DFT results

lone Mo adatom on 3% biaxially compressed Cu(111) / r2SCAN+rVV10 (remark: not checked against measurements) / Ed (hopping, easiest direction) 0.010 eV
a single Pd adatom on two layers of pseudomorphic Pd on Ru(0001) / GGA-PBEsol (remark: not checked against measurements; the added element's arrangement is assumed) / Ed (hopping, easiest direction) 0.114 eV